First-principles data

HSEsol predicts that Au20Te3S7 (P1) has an energy of formation of -0.03 eV per atom. r²SCAN predicts that PbMg(TeO3)2 (P-3m1) has an energy of formation of -1.37 eV per atom. r2SCAN+rVV10 predicts that anti-ThCr2Si2-type La2BiO2 has an energy of formation of -2.96 eV per atom. r²SCAN predicts that FeSi-type AuBe has an energy of formation of -0.13 eV per atom. r²SCAN predicts that tetragonal FeCo2Al3 intermetallic (P4/mmm, No. 123) has an energy of formation of -0.43 eV per atom. r²SCAN predicts that orthorhombic ScNiAl4 intermetallic (Cmcm, No. 63) has an energy of formation of -0.53 eV per atom. HSEsol gives SrHgO2 (P63/mmc) an energy of formation of -1.76 eV per atom. r2SCAN+D4 predicts that rhombohedral NBrCl4 (R3m, No. 160) has an energy of formation of 0.21 eV per atom. PBE gives Na2LiAlH6 (Fm-3m) an energy of formation of -0.22 eV per atom. PBE predicts that Ru2OsIr3Zn2 (P-6m2) has an energy of formation of -0.10 eV per atom. r²SCAN predicts that tetragonal calcium neptunium nitride Ca3NpN4 (I4/mmm, No. 139) has an energy of formation of -1.42 eV per atom. HSE06 gives rhombohedral lutetium aluminum oxide LuAlO3 (R-3, No. 148) an energy of formation of -3.42 eV per atom. r2SCAN+rVV10 predicts that Na2CuGaP2 (Ibam) has an energy of formation of -0.44 eV per atom. r²SCAN predicts that trigonal lithium iron nickel silicide Li4FeNiSi6 (P-3m1, No. 164) has an energy of formation of -0.27 eV per atom. r²SCAN predicts that rhombohedral strontium beryllium nitride Sr2BeN2 (R-3m, No. 166) has an energy of formation of -0.95 eV per atom. r²SCAN gives tetragonal lanthanum palladium phosphide La2Pd3P4 (P-4m2, No. 115) an energy of formation of -1.14 eV per atom.